Simulation summary

- tetragonal Cu2AsF (space group P-4m2): PBEsol density of states within about 0.2 eV of the Fermi level 0.281 states/eV per atom, mean Fermi velocity 5.871 10⁵ m/s